magnesium copper zinc oxide (MgCuZn2O4) [Cm, #8] by PBE -> calculated band gap 0.00 eV
Ge3N8Si3 [R-3m, #166] by revPBE -> hole mass (harmonic mean over directions) 0.651 m_e
lutetium yttrium oxide (LuYO3) [P3m1, #156] by PET-OMat-S (machine-learned potential) -> volume 13.2 Å³/atom
barium indium niobium oxide (Ba4InNbO8) [C2/m, #12], +3% equibiaxial strain in (100) by SCAN -> calculated smallest direct gap 3.230 eV